Calculated properties

With r²SCAN, we obtain for Pd5Au6Zn (Cmmm) a mean Bader basin volume V_Bader of Pd of 15.3 Å³, a mean Bader basin volume V_Bader of Au of 17.5 Å³ and a mean Bader basin volume V_Bader of Zn of 11.2 Å³.